Calculated properties

compound & system & method & remark & surface-normal component of the infrared intensity per cell [km/mol] \\
\hline
(101)-oriented alpha-cristobalite SiO$_{2}$ with 4.9 Q3 Si-OH surface sites per nm² & band of the O-H stretch of hydrogen-bonded OH bonded to Si (one mode per cell) at the reacting site after the step O-SiMe3* + ZrCl4 → O-ZrCl3* + SiMe3Cl (earlier: SiMe3(NMe2) binds at O-H and loses NMe2 as HNMe2), in-plane cell area of 1.6 nm² & r2SCAN+rVV10 & not checked against measurements; the product may have lower forms & 120 \\